Simulation summary

1. Cs2YAgF6 (space group Fm-3m), (110) surface, 6.6 Å film: rev-vdW-DF2 electron affinity 3.38 eV